Simulation summary

Q: What does r²SCAN+rVV10 give for Rh3 adsorbed on single-layer 1T-PtSe$_2$ (lowest-energy geometry found, no chemical reaction with the support) (remark: this method missed its lab check; rests on an intact structure that is metastable against reacting with the surface; the flat form isn't level)?
A: The energy released per atom when isolated adatoms aggregate into the cluster (positive if exothermic) is 0.46 eV, the dissociation energy for loss of one atom as an isolated adatom is 0.91 eV, the formation energy per atom relative to the bulk metal is 2.39 eV and the E$_b$/n relative to isolated gas-phase atoms (positive = bound) is 3.40 eV.

Q: What does RPBE give for W_5 on clean tetragonal W$_2$N(001) (β-Mo$_2$N structure) (lowest-energy geometry found, no chemical reaction with the support) (remark: the same calculation in r2SCAN+rVV10 missed its lab check; rests on an intact structure that is metastable against reacting with the surface; the surface is metastable, as it has a lower form)?
A: The energy released per atom when isolated adatoms aggregate into the cluster (positive if exothermic) is 0.91 eV, the dissociation energy for loss of one atom as an isolated adatom is 1.60 eV, the formation energy per atom relative to the bulk metal is 1.58 eV, the E$_b$/n relative to isolated gas-phase atoms (positive = bound) is 6.07 eV and the dissociation energy into adsorbed 3-atom and 2-atom clusters is 2.46 eV.

Task: estimate the r²SCAN+rVV10 result for Ag_6 on NH-terminated TiN(111), NH filling every site of the next N layer (lowest-energy geometry found, no chemical reaction with the support) (remark: this method missed its lab check; a larger cell may hold a lower, longer shape; an idealized termination).
Answer: energy released per atom when isolated adatoms aggregate into the cluster (positive if exothermic) 1.19 eV, dissociation energy for loss of one atom as an isolated adatom 1.82 eV, formation energy per atom relative to the bulk metal 1.31 eV, E$_b$/n relative to isolated gas-phase atoms (positive = bound) 1.87 eV, dissociation energy into adsorbed 4-atom and 2-atom clusters 1.81 eV and dissociation energy into adsorbed 3-atom and 3-atom clusters 1.93 eV

Task: estimate the RPBE result for Al4 cluster adsorbed on the bare theta-TaN(0001) surface with Ta termination (lowest-energy geometry found, no chemical reaction with the support) (remark: the same calculation in r2SCAN+rVV10 missed its lab check; a larger cell may hold a lower, longer shape).
Answer: energy released per atom when isolated adatoms aggregate into the cluster (positive if exothermic) 0.33 eV, dissociation energy for loss of one atom as an isolated adatom 0.33 eV, formation energy per atom relative to the bulk metal -0.63 eV, E$_b$/n relative to isolated gas-phase atoms (positive = bound) 3.79 eV and dissociation energy into adsorbed 2-atom and 2-atom clusters 0.80 eV

Q: What does RPBE give for a 4-atom Au cluster on bare WC(0001), ending in W (lowest form found, unreacted with the surface) (remark: the same calculation in r2SCAN+rVV10 missed its lab check; a larger cell may hold a lower, longer shape)?
A: The energy released per atom when isolated adatoms aggregate into the cluster (positive if exothermic) is -0.05 eV, the dissociation energy for loss of one atom as an isolated adatom is -0.04 eV, the formation energy per atom relative to the bulk metal is -0.52 eV, the E$_b$/n relative to isolated gas-phase atoms (positive = bound) is 2.98 eV and the dissociation energy into adsorbed 2-atom and 2-atom clusters is 0.02 eV.

Task: estimate the DFT-PBEsol result for a 3-atom Cu cluster on Ir(111) (lowest form found, unreacted with the surface) (remark: the same calculation in r2SCAN+rVV10 missed its lab check).
Answer: energy released per atom when isolated adatoms aggregate into the cluster (positive if exothermic) 0.20 eV, dissociation energy for loss of one atom as an isolated adatom 0.43 eV, formation energy per atom relative to the bulk metal 0.29 eV and E$_b$/n relative to isolated gas-phase atoms (positive = bound) 3.79 eV

Task: estimate the RPBE result for 4-atom iridium cluster on the (110) surface of tungsten (lowest-energy geometry found, no chemical reaction with the support) (remark: the same calculation in r2SCAN+rVV10 missed its lab check).
Answer: energy released per atom when isolated adatoms aggregate into the cluster (positive if exothermic) 0.12 eV, dissociation energy for loss of one atom as an isolated adatom 0.30 eV, formation energy per atom relative to the bulk metal -0.58 eV, E$_b$/n relative to isolated gas-phase atoms (positive = bound) 7.11 eV and dissociation energy into adsorbed 2-atom and 2-atom clusters 0.59 eV

Q: What does rev-vdW-DF2 give for Cu3 adsorbed on single-layer 1T-HfS$_2$ (lowest-energy geometry found, no chemical reaction with the support) (remark: the same calculation in r2SCAN+rVV10 missed its lab check; a cluster changed between flat and heaped in this method; the flat form isn't level)?
A: The energy released per atom when isolated adatoms aggregate into the cluster (positive if exothermic) is -0.26 eV, the dissociation energy for loss of one atom as an isolated adatom is -0.15 eV, the formation energy per atom relative to the bulk metal is 1.27 eV and the E$_b$/n relative to isolated gas-phase atoms (positive = bound) is 2.33 eV.